Calculated properties

r2SCAN with half a core hole run on amorphous InGaZnO4, O atom (neighbours Ga at 1.88 Å (which has 4 O), Zn at 2.06 Å (6 O), Ga at 2.15 Å (5 O), In at 2.18 Å (5 O)), defect-free, quenched sample 7, 1 eV broadening, energy scale calibrated to ZnO's measured peak (remark: such values missed their lab check; a learned potential made the glass) finished: photon energy of the 5th of 5 absorption maxima at the oxygen K edge = 546.8 eV
r2SCAN with half a core hole run on a-InGaZnO (In:Ga:Zn = 5:1:6), O atom (neighbours Zn at 1.97 Å (which has 4 O), Zn at 1.97 Å (4 O), In at 2.08 Å (5 O), Zn at 2.19 Å (5 O)), quenched structure 2, no defects, broadening of 1 eV, energy axis shifted so the ZnO peak matches experiment (remark: such values missed their lab check; a learned potential made the glass) finished: photon energy of the 5th of 5 absorption maxima at the oxygen K edge = 545.6 eV
LAK with a full core hole on r2SCAN geometries run on amorphous In-Ga-Zn oxide (In:Ga:Zn = 1:2:1), O atom (neighbours Ga at 1.84 Å (which has 4 O), Ga at 1.92 Å (4 O), Zn at 2.03 Å (4 O); 2.14 Å from the defect) at an O vacancy (charge 0; the missing O was bonded to 1 In, 2 Ga and 1 Zn; nearest metals Ga at 1.6 Å, In at 1.7 Å, Ga at 2.1 Å, Zn at 2.5 Å and Zn at 3.6 Å), 1 eV broadening, energy scale calibrated to ZnO's measured peak (remark: such values missed their lab check; a learned potential made the glass) finished: photon energy of the 5th of 5 absorption maxima at the oxygen K edge = 546.1 eV
r2SCAN with half a core hole run on a-InGaZnO (In:Ga:Zn = 2:1:2), O atom (neighbours Zn at 1.93 Å (which has 4 O), In at 2.09 Å (5 O), In at 2.14 Å (6 O); 2.01 Å from the defect) at an O vacancy (charge +2; the missing O was bonded to 2 In and 2 Zn; nearest metals Zn at 1.8 Å, In at 2.3 Å, Zn at 2.9 Å, In at 2.9 Å and Zn at 3.2 Å), 1 eV broadening applied, energy calibrant: measured ZnO peak (remark: such values missed their lab check; a learned potential made the glass) finished: photon energy of the 5th of 6 absorption maxima at the oxygen K edge = 542.7 eV, photon energy of the 6th of 6 absorption maxima at the oxygen K edge = 546.6 eV